Computed values

r²SCAN gives a Ga atom (with a share of the trapped electrons; neighbours O at 1.86, 1.93 and 1.97 Å; nearest metal In at 2.60 Å; 2.41 Å from the defect) at an O vacancy holding one H (charge -1; as H on metal; the missing O was bonded to 1 In, 1 Ga and 2 Zn; nearest metals Ga at 1.9 Å, Zn at 2.1 Å, In at 2.3 Å, Ga at 2.4 Å and Zn at 2.5 Å) in a-InGaZnO₄ obtained at a quenching rate of 270 K ps⁻¹ (remark: a learned potential made the glass; metals trap two of the electrons, and in HSE06 such forms are almost never as stable as charge +1) a gain of s electrons in the atom's sphere (relative to the same atom without the defect) of 0.11.